The band of the antisymmetric C-H stretch of CH3 bonded to Si (the lower in wavenumber of 2 such; one mode per cell) at the reacting site after the step SiMe3(NMe2) → SiMe3* + NMe2* on clean β-Si3N4(0001) slab (cell area 1.5 nm²) was studied in DFT (PBEsol) (remark: the product may have lower forms), where its mean length of the stretching bonds equals 1.105 Å. Re incorporated on the Si sublattice in low quartz (O2Si) (charge 0, spin 1/2, about C2 symmetry, nucleus: O with 2 Si at 1.61 to 1.62 Å, 3.47 Å from the atom with the most spin, mean of 2 alike) was studied in PBEsol on HSE06 geometries, where its isotropic ¹⁷O hyperfine coupling a equals -0.80 MHz, its axial ¹⁷O hyperfine coupling b (A∥ = a + 2b) equals -0.33 MHz, its quadrupole coupling eQVzz/h of ¹⁷O equals -5.23 MHz and its net spin on the atom (in its Voronoi cell) equals 0.001 electrons. An O atom (neighbours Zn at 2.02 Å (which has 5 O), Zn at 2.06 Å (4 O), In at 2.38 Å (6 O), In at 2.41 Å (6 O), In at 2.42 Å (6 O)) in amorphous In-Zn-O with In:Zn = 1:2 (no defects, quench #4) was studied in HSE06 ΔSCF on r2SCAN geometries (remark: not checked against measurements; a learned potential made the glass), where its core-level O 1s binding-energy shift (relative to its element's mean in the defect-free film) equals 0.00 eV. An O atom (bonded to C, and to 2 Ga of the surface) of intact adsorbed acetic acid on clean β-Ga2O3(010) slab (θ = 0.73 nm⁻²) was studied in r2SCAN ΔSCF on r2SCAN+rVV10 geometries (remark: not checked against measurements; the surface is metastable, as it has a lower form; at best metastable, as a reacted form is lower; a bond of the surface opens), where its core-level O 1s binding-energy shift (relative to O bonded to C in gaseous AcOH) equals -0.87 eV, its initial-state part of the O 1s shift (relative to O bonded to C in gaseous AcOH) equals 1.44 eV and its final-state (screening) part of the O 1s shift (relative to O bonded to C in gaseous AcOH) equals -2.31 eV.